amorphous In-Ga oxide (In:Ga = 2:1), In atom (bonded to 6 O; 2.84 Å from the defect) at interstitial H (charge +1; as a hydroxyl; nearest metals Ga at 2.6 Å, In at 2.7 Å, In at 2.8 Å, In at 2.8 Å and Ga at 3.1 Å) / HSE06 on r2SCAN geometries (remark: such values missed their lab check, which had only other elements; a learned potential made the glass) / ¹¹⁵In C_Q 177 MHz
In-Zn-O in the amorphous phase (In:Zn at. ratio 5:1), In atom (bonded to 4 O; to 5 O without the defect; 3.39 Å from the defect) at an O vacancy (charge +2; the missing O was bonded to 2 In and 1 Zn; nearest metals Zn at 2.1 Å, In at 2.5 Å, In at 2.5 Å, Zn at 2.6 Å and In at 3.4 Å) / HSE06 on r2SCAN geometries (remark: such values missed their lab check, which had only other elements; a learned potential made the glass; the sign means little, as η is near 1) / ¹¹⁵In C_Q 161 MHz